Computed values

According to MACE-MPA-0 (machine-learned potential), monoclinic CrFeB₈ (P2/m, No. 10) has an average volume per atom of 7.3 Å³ per atom.
At the DFT-PBE level, trigonal Ga₄N₂PAs (P3m1, No. 156) (uniaxially strained by +0.75% along [0001]) shows an average volume per atom of 16.8 Å³ per atom.